Calculated properties

| Crystal | Symmetry | System | observed | Theory | Result |
|---|---|---|---|---|---|
| monoclinic IrCo5 | No. 12 | +1% uniaxial strain parallel to [100] | - | LDA (VWN) | density of states within about 0.2 eV of the Fermi energy 1.468 states/eV per atom; degree of spin polarisation around E_F -26.23 %; highest spin moment of any atom 1.727 μB |
| MnZn | Pm-3m | - | Mn0.50Zn0.50 (alloy, β1, CsCl type, Pm-3m): ordered moment = 3.4 μB (for Mn, canted, total Mn moment, neutron diffraction) | PBE+SOC | density of states within about 0.2 eV of the Fermi energy 0.488 states/eV per atom; mean Fermi speed 3.096 10⁵ m/s; highest spin moment of any atom 2.763 μB |